Formula	Space group	System	Method	Contrast of the reflectance between polarisations at 800 nm [points]
BaCu2P2	I4/mmm	wavelength: 800, thickness: 10	PBEsol	22